{"formula": "O* on the Mo(110)-supported Al monolayer with -3% applied strain", "xc": "PET-MAD (a learned potential)", "Ead of O at 1/4 ML coverage [eV]": -5.33, "incremental adsorption energy of O from 1/4 to 1/2 ML coverage [eV]": -5.05, "adsorption energy of oxygen on increasing the coverage from 1/2 to 1 ML [eV]": -5.96, "wavenumber of the perpendicular mode of adsorbed O at 1/4 ML [cm-1]": 386}
{"formula": "sample 2 of Si₀.₅Ge₀.₅ contacted by amorphous Ti₀.₃₃(Si,Ge)0.67 with the Si atom at site 1 of plane 4 (adjacent to 1 Ge and 3 Si) replaced by Ga", "xc": "r2SCAN (VASP, unrelaxed)", "impurity segregation energy from the bulk [eV]": 0.184, "shift in the Schottky barrier for electrons [eV]": 0.627}
{"formula": "O/Pt(1 ML)/Ru(0001) (300 L O₂ dosed at 600 K)", "xc": "PET-MAD (a learned potential)", "ΔE_ads for the last O atoms to adsorb [eV]": -0.983, "integral adsorption energy per O atom [eV]": -1.42}
{"formula": "S_Ge at the a-Ti₀.₆₂(Si,Ge)0.38/Si₀.₅Ge₀.₅ interface (layer 1, site 3, neighbors: 4 Ti + 1 Ge + 1 Si, sample 4)", "xc": "r2SCAN (VASP, relaxed)", "impurity segregation energy from the bulk [eV]": -2.82, "shift in the Schottky barrier for electrons [eV]": -0.0225, "volume increase due to the dopant [Å³]": 5.12}
{"formula": "In-on-Si defect in atomic layer 3 (site 2, next to 4 Si atoms) of the Si/amorphous Ti₀.₅₀Si₀.₅₀ junction, sample 9", "xc": "a tunnelling model on r2SCAN (VASP, relaxed, spin orbit: False)", "log10 of the specific contact resistivity in Ω·cm²": -8.90}
{"formula": "gallium jump along Ge-O-Si(IV), with Ge replacing Si(III), across the 159° Si-O-Si linkage no. 40 in model A of the Si(111)–SiO₂ interface", "xc": "PET-MAD (a learned potential)", "energy after the jump minus energy before [eV]": 1.10, "migration barrier Em [eV]": 1.22}
{"formula": "antimony substituted for silicon at site 1 (next to 1 Ge and 3 Si) in atomic plane 5 of wide sample 2 of an amorphous Ti₀.₅₀(Si,Ge)0.50 contact on Si₀.₅Ge₀.₅", "xc": "HSE06+SOC", "impurity segregation energy from the bulk [eV]": -0.694, "shift in the Schottky barrier for electrons [eV]": -0.510}
{"formula": "P for Ge in plane 2 (site 2, with 4 Ge as neighbours) at a contact of amorphous Ti0.50Ge0.50 on Ge, sample 1", "xc": "a tunnelling model on HSE06+SOC", "log10 of the specific contact resistivity in Ω·cm²": -9.36}
{"formula": "insertion of AlCl into the H₃Si–OH bond", "xc": "ωB97M-V (PySCF, def2-TZVPD)", "precursor complex binding energy [kJ/mol]": 30.02, "barrier to insertion [kJ/mol]": 46.82, "overall reaction energy [kJ/mol]": -106.87}
{"formula": "Ge diffusion hop along the Si⁰–C–NH pathway, with C on the Si¹⁺ site and NH on the O site, in Si(110)/SiO₂ interface model A at a strain of +1.4% (entry 46: Si–Si = 2.36 Å, ∠Si–O–Si = 146°)", "xc": "r2SCAN (VASP, on a learned potential's structure, spin orbit: False)", "energy after the jump minus energy before [eV]": -1.36, "migration barrier Em [eV]": 1.30}
{"formula": "oxygen jump along the Si²⁺–O–Si⁴⁺ bridge (across 28, Si–O–Si angle of 167°) with the bridging oxygen replaced by CH₂ at a thick SiO₂/Si(001) interface (model F)", "xc": "HSE06 (VASP, on a learned potential's structure)", "energy after the jump minus energy before [eV]": -0.0993, "migration barrier Em [eV]": 2.86}
{"formula": "B-on-Si defect in atomic layer 5 (site 1, next to 4 Si atoms) of the Si/amorphous Ti₀.₅₀Si₀.₅₀ junction, sample 1", "xc": "a tunnelling model on r2SCAN (VASP, relaxed)", "log10 of the specific contact resistivity in Ω·cm²": -9.34}
{"formula": "Σ = 13 (320) molybdenum grain boundary with S in place of the tightly packed Mo atom and O in place of the loosely packed one", "xc": "PET-MAD (a learned potential)", "segregation energy normalised per defect [eV]": -1.78, "boundary energy γ [J/m2]": 0.0959, "excess volume per unit grain boundary area [Å]": 0.904}
{"formula": "O/Zn(1 ML)/Os(0001)", "xc": "PET-MAD (a learned potential)", "Ead of O at 1/4 ML coverage [eV]": -3.19, "incremental adsorption energy of O from 1/4 to 1/2 ML coverage [eV]": -2.92, "adsorption energy of oxygen on increasing the coverage from 1/2 to 1 ML [eV]": -0.643, "wavenumber of the perpendicular mode of adsorbed O at 1/4 ML [cm-1]": 385}
{"formula": "B for Si in plane 2 (site 2, with 4 Si as neighbours) at a contact of amorphous Hf0.50Si0.50 on Si, sample 1", "xc": "r2SCAN (VASP, relaxed, spin orbit: False)", "impurity segregation energy from the bulk [eV]": -0.532, "shift in the Schottky barrier for electrons [eV]": 0.355, "volume increase due to the dopant [Å³]": -10.4}
{"formula": "Si⁰–Si²⁺–O diffusion pathway for phosphorus at the interface between (111) silicon and SiO₂ (model A, entry 60: Si–Si = 2.39 Å, Si–O–Si = 147°) subjected to -3.1% strain", "xc": "PET-MAD (a learned potential)", "energy after the jump minus energy before [eV]": 1.79, "migration barrier Em [eV]": 1.84}
{"formula": "Cu Σ5(310) grain boundary", "xc": "PET-MAD (a learned potential)", "excess volume per unit grain boundary area [Å]": 0.297}
{"formula": "O on 2 ML Rh/Ru(0001)", "xc": "PET-MAD (a learned potential)", "Ead of O at 1/4 ML coverage [eV]": -3.02, "incremental adsorption energy of O from 1/4 to 1/2 ML coverage [eV]": -2.51, "adsorption energy of oxygen on increasing the coverage from 1/2 to 1 ML [eV]": -1.44, "wavenumber of the perpendicular mode of adsorbed O at 1/4 ML [cm-1]": 505}
{"formula": "Sb-for-Si substitution in layer 1 of a-Ti₀.₅₀Si₀.₅₀/Si interface sample 10 (site 2, NN: 2 Ti + 2 Si)", "xc": "r2SCAN (VASP, relaxed)", "impurity segregation energy from the bulk [eV]": -1.39, "shift in the Schottky barrier for electrons [eV]": -0.0837, "volume increase due to the dopant [Å³]": 4.29}
{"formula": "O on Ni–Cu–Ni(111) under +7% strain", "xc": "PET-MAD (a learned potential)", "Ead of O at 1/4 ML coverage [eV]": -4.10, "incremental adsorption energy of O from 1/4 to 1/2 ML coverage [eV]": -3.28, "adsorption energy of oxygen on increasing the coverage from 1/2 to 1 ML [eV]": -1.71, "wavenumber of the perpendicular mode of adsorbed O at 1/4 ML [cm-1]": 465}
{"formula": "Co Σ3(110) twist GB with one vacancy at the expanded site and one at the compressed site", "xc": "LDA (SIESTA, on a learned potential's structure, single-ζ)", "resistance-area product [fΩ m²]": 0.638}
{"formula": "oxygen on a monolayer of Tc on Ir(111)", "xc": "the mean of r2SCAN and BEEF-vdW", "Ead of O at 1/4 ML coverage [eV]": -3.74, "incremental adsorption energy of O from 1/4 to 1/2 ML coverage [eV]": -3.42, "adsorption energy of oxygen on increasing the coverage from 1/2 to 1 ML [eV]": -3.01, "ΔΦ at 1/4 ML [eV]": 0.01, "wavenumber of the perpendicular mode of adsorbed O at 1/4 ML [cm-1]": 504, "surface–subsurface layer swap energy with adsorbed O [eV/atom]": 0.45}
{"formula": "oxygen on a monolayer of Os on Ru on Os(0001) at -2% strain", "xc": "PET-MAD (a learned potential)", "Ead of O at 1/4 ML coverage [eV]": -3.30, "incremental adsorption energy of O from 1/4 to 1/2 ML coverage [eV]": -3.01, "adsorption energy of oxygen on increasing the coverage from 1/2 to 1 ML [eV]": -2.41, "wavenumber of the perpendicular mode of adsorbed O at 1/4 ML [cm-1]": 539}
{"formula": "O/V(1 ML)/Re(0001)", "xc": "the mean of r2SCAN and BEEF-vdW", "remark": "may be unconverged", "ΔΦ at 1/4 ML [eV]": -0.17}
{"formula": "O₂ on the Nb(110) surface strained by -2% with 1/2 monolayer of preadsorbed oxygen", "xc": "the mean of r2SCAN and BEEF-vdW", "ΔE‡(O₂ dissociation) [eV]": 0.00, "dissociative adsorption energy of O₂ [eV]": -8.32, "work function Φ before O₂ reaches the surface [eV]": 5.19}
{"formula": "ruthenium (0001) surface with adsorbed O from an O₂ exposure of 30 × 10⁻⁶ Torr·s at 450 K", "xc": "r2SCAN (VASP)", "ΔE_ads for the last O atoms to adsorb [eV]": -2.40, "integral adsorption energy per O atom [eV]": -2.74}
{"formula": "(510) Σ13 coincidence-site-lattice boundary of tungsten with an interstitial oxygen atom in hole 1", "xc": "r2SCAN (our DFT code, on a learned potential's structure)", "resistance-area product [fΩ m²]": 1.527}
{"formula": "O on Re–Rh–Re(0001) under -1% strain", "xc": "the mean of r2SCAN and BEEF-vdW", "Ead of O at 1/4 ML coverage [eV]": -3.50, "incremental adsorption energy of O from 1/4 to 1/2 ML coverage [eV]": -3.29, "adsorption energy of oxygen on increasing the coverage from 1/2 to 1 ML [eV]": -3.01, "ΔΦ at 1/4 ML [eV]": -0.13, "wavenumber of the perpendicular mode of adsorbed O at 1/4 ML [cm-1]": 531, "surface–subsurface layer swap energy with adsorbed O [eV/atom]": 0.31}
{"formula": "O on Mo–Re–Mo(110) under +4% strain", "xc": "PET-MAD (a learned potential)", "Ead of O at 1/4 ML coverage [eV]": -5.30, "incremental adsorption energy of O from 1/4 to 1/2 ML coverage [eV]": -5.00, "adsorption energy of oxygen on increasing the coverage from 1/2 to 1 ML [eV]": -4.49, "wavenumber of the perpendicular mode of adsorbed O at 1/4 ML [cm-1]": 475}
{"formula": "B_Ge at the a-Ti₀.₃₃(Si,Ge)0.67/Si₀.₅Ge₀.₅ interface (layer 1, site 3, neighbors: 1 Ti + 2 Ge + 1 Si, sample 2)", "xc": "r2SCAN (our DFT code, on VASP's structure)", "impurity segregation energy from the bulk [eV]": 0.563, "shift in the Schottky barrier for electrons [eV]": -0.145}
{"formula": "W Σ5(310) grain boundary with B at interstitial site 1", "xc": "LDA (SIESTA, unrelaxed, basis: double-ζ polarised)", "resistance-area product [fΩ m²]": 1.420}
{"formula": "a Σ11(113) grain boundary in Rh with N in hole 1", "xc": "PET-MAD (a learned potential)", "segregation energy normalised per defect [eV]": 0.232, "boundary energy γ [J/m2]": 0.737, "excess volume per unit grain boundary area [Å]": 0.569}